DFT (r2SCAN) predicts that the (10-11) surface of Fe2Ir3 (space group R-3m) (9.2 Å film) has a magnetization M of 1.43 μB/atom.
DFT (r2SCAN) gives Ba6Ni2S3O5 (space group C2) a magnetization M of 0.25 μB/atom.